Calculated properties

crystal, system, functional, "distance from the Bi atom to its nearest neighbour, O (charge +3) [Å]", displacement of the Bi atom from the lattice site (charge +3) [Å], "distance from the Bi atom to its nearest neighbour, O (charge +2) [Å]", displacement of the Bi atom from the lattice site (charge +2) [Å], "distance from the Bi atom to its nearest neighbour, O (charge +1) [Å]", displacement of the Bi atom from the lattice site (charge +1) [Å]
α-beryllium oxide, Bi dopant on a Be site, r²SCAN, 1.97, 0.13, 2.04, 0.03, 2.11, 0.03